Computed values

We ran SevenNet-l3i5 (machine-learned potential) on ordered Mg0.5Cd0.5Sc (Fm-3m, cubic) and found that its atomic volume is 22.6 Å³/atom. We ran HSE on ordered Ta0.25Nb0.75As0.25Sb0.75 (Pmm2, orthorhombic) and found that its electronic density of states near the Fermi level (within about 0.2 eV) is 0.185 states/eV per atom. When Hf2Y (R-3m, rhombohedral) is calculated with MACE-MPA-0 (machine-learned potential), the minimum optical phonon frequency ω_min at the Γ point (imaginary modes negative) is 62.40 1/cm. When Te (P3_121, trigonal) (-1% uniaxial strain along [0001]) is calculated with HSE, the minimum optical phonon frequency ω_min at the Γ point (imaginary modes negative) is 82.66 1/cm. We ran r²SCAN on Ba4Pd4Te3Se (Imm2) (+2% biaxial strain in the (010) plane) (remark: without LO-TO splitting) and found that its highest optical phonon frequency at Γ is 139 1/cm. We ran GGA-PBEsol on MoV2TiO6 (R3, rhombohedral) and found that its largest atomic spin magnetic moment is 1.256 Bohr magnetons. We ran HSE on CdUNAs (R-3m, rhombohedral) and found that its theoretical VBM–CBM gap is 0.00 eV. We ran PET-OMat-S (machine-learned potential) on AlNaSbH (P6_3mc, hexagonal) and found that its Voigt–Reuss–Hill shear modulus is 18.76 GPa, its Hill-averaged Young's modulus is 45.24 GPa, its elastic constant C11 is 73.62 GPa, its elastic constant C12 is 14.91 GPa, its elastic constant C13 is 9.35 GPa and its elastic constant C33 is 33.73 GPa. In experiments on unstrained ZnTe (F-43m), the electronic permittivity is 7.28 (300 K) and the refractive index is 2.98 (at 632 nm). We ran r²SCAN on zincblende ZnTe (+4.5% shear strain between [001] and [110]) and found that its minimum optical phonon frequency ω_min at the Γ point (imaginary modes negative) is 171.3 1/cm, its ⟨ε∞⟩ is 7.878 and its long-wavelength index of refraction (isotropic average) is 2.807. We ran GGA-PBEsol on KAg3ZrSe4 (P-43m) (+1.6% uniaxial strain along [110]) and found that its minimum optical phonon frequency ω_min at the Γ point (imaginary modes negative) is 41.44 1/cm. When SnMg4Se5 (Immm, orthorhombic) is calculated with MS1, the theoretical minimum direct energy gap is 1.322 eV. When RhAg2RbF6 (R-3, rhombohedral) is calculated with WC, the Voigt–Reuss–Hill shear modulus is 14.55 GPa, the Hill-averaged Young's modulus is 39.59 GPa, the elastic constant C11 is 78.67 GPa, the elastic constant C12 is 51.47 GPa and the elastic constant C13 is 34.77 GPa. When WAl2Ba3O9 (P-3m1, trigonal) is calculated with GGA-PBEsol, the elastic constant C33 is 333.3 GPa, the elastic constant C44 is 65.19 GPa, the Hill-averaged Poisson ratio is 0.289, the longitudinal wave velocity of the polycrystalline aggregate is 5.977 km s⁻¹, the speed of sound (shear waves, polycrystal) is 3.257 km s⁻¹ and the Debye temperature ΘD from the average sound velocity is 469.9 K. Measurements on unstrained TiB2 (P6/mmm) find a = 3.028, c = 3.228 Å. Measurements on unstrained TiB2 (hexagonal, P6/mmm) find a density of 4.52 g/cm³ (theoretical density). When hexagonal TiB2 (-0.75% uniaxial strain along [11-20]) is calculated with r²SCAN, the c is 3.227 Å, the ρ is 4.544 g/cm³, the mean NN distance is 1.949 Å, the minimum distance from Ti to its nearest neighbors is 2.370 Å, the distance from titanium to the furthest atom in its first coordination sphere is 2.379 Å and the average transverse strain is 0.102 %. When Al3NiIr2Ti3 (P-62m, hexagonal) is calculated with BLYP, the atomic volume is 15.5 Å³/atom. When Sc3RuAg2 (P4/mmm) (on the lattice of Sc3RuPt2) is calculated with r²SCAN, the electronic density of states near the Fermi level (within about 0.2 eV) is 0.549 states/eV per atom, the ħω_p (directional average) is 5.414 eV, the unscreened plasma energy in the basal plane is 5.087 eV, the Drude ħω_p (c-axis component) is 6.014 eV, the orientationally averaged ρλ figure of merit is 9.830 10⁻¹⁶ Ω m² and the ρ0λ within the basal plane is 10.66 10⁻¹⁶ Ω m². When CaSrNBr (R-3m, rhombohedral) is calculated with GGA-PBEsol, the static dielectric constant ε0 is 14.6. We ran DSH on ordered Mg0.5Hg0.5SiP2 (I-4, tetragonal) and found that its theoretical VBM–CBM gap is 2.24 eV. When Pt4S2SeOTe4 (Cm, monoclinic) is calculated with optPBE-vdW, the atomic volume is 21.7 Å³/atom. When Mg3CaSe4 (Cm, monoclinic) is calculated with GGA-PBEsol (remark: without LO-TO splitting), the highest optical phonon frequency at Γ is 299 1/cm. We ran r²SCAN on ordered PbSn0.5Si0.5As2 (I-4, tetragonal) and found that its ρ is 6.449 g/cm³, its mean NN distance is 2.548 Å, its unit cell dimension a is 7.031 Å, its c is 8.967 Å and its ⟨d⟩ from the Pb site to its 4 NNs is 3.013 Å. When Ru2ZrSi (Fm-3m, cubic) is calculated with PBEsol+DMFT, the theoretical VBM–CBM gap is 0.25 eV. When AgTi6Ge (P-6m2, hexagonal) (on the lattice of Ti6AgSn) is calculated with HSE, the theoretical VBM–CBM gap is 0.00 eV. We ran r²SCAN on CuMoHf2 (P4/mmm, tetragonal) and found that its ρ0λ within the basal plane is 8.387 10⁻¹⁶ Ω m² and its c-axis resistivity–mean free path product is 10.19 10⁻¹⁶ Ω m².